Simulation summary

Crystal  Space group  Method  net spin moment [μB/atom]
ordered Cs₀.₅Rb₀.₅KO  #31  DFT-r2SCAN  0.00
CdS (cadmium sulfide)  #194  DFT-PBE  0.00
Hf₂NbO₈Y  #1  DFT-r2SCAN  0.00
AsAuBa₂F₂  #194  DFT-HSE06  0.00
AuPd  #221  DFT-r2SCAN  0.00
Cs2KSb3  C2  HSEsol  0.00
Cs₂LiS₄Si  #12  DFT-r2SCAN  0.00
BaLu2PdO5  P4/mbm  DFT-r2SCAN  0.00